Computed values

DFT (LDA) run on Al3Cr (0001) (P63/mmc, no. 194), slab thickness = 9.1 Å finished: density of states N(E) averaged over approximately EF ± 0.2 eV = 0.499 states/eV per atom, spin polarisation near the Fermi level = 1.36 %, max. atomic spin moment ms = 1.995 μ_B
HISS run on ZnPtBa (11-20) (P-6m2, no. 187), slab thickness = 17.5 Å finished: density of states N(E) averaged over approximately EF ± 0.2 eV = 0.306 states/eV per atom
DFT-PBEsol run on HfZr4Zn (P4/mmm), (110) surface, 6.6 Å film finished: density of states N(E) averaged over approximately EF ± 0.2 eV = 1.413 states/eV per atom
MS-PBEl run on CuAu2Ta (110) (P4mm, no. 99), slab thickness = 10.1 Å finished: density of states N(E) averaged over approximately EF ± 0.2 eV = 0.652 states/eV per atom
r²SCAN+D3(BJ) run on Ta2MnS6 (C2/m, no. 12), two-dimensional (2D) nanosheet, 2-layer-thick film finished: density of states N(E) averaged over approximately EF ± 0.2 eV = 0.286 states/eV per atom, spin polarisation near the Fermi level = -57.90 %, max. atomic spin moment ms = 1.987 μ_B
DFT-r2SCAN run on NiSi (101) (P4/mmm, no. 123), slab thickness = 10.1 Å finished: density of states N(E) averaged over approximately EF ± 0.2 eV = 0.319 states/eV per atom
DFT-PBEsol run on VPd (Pnma), (100) surface, 4.6 Å film finished: density of states N(E) averaged over approximately EF ± 0.2 eV = 0.981 states/eV per atom
DFT-PBEsol run on D019 Fe3Ga (P63/mmc), (10-10) surface, 8.8 Å film finished: density of states N(E) averaged over approximately EF ± 0.2 eV = 1.050 states/eV per atom, spin polarisation near the Fermi level = -9.77 %, max. atomic spin moment ms = 2.358 μ_B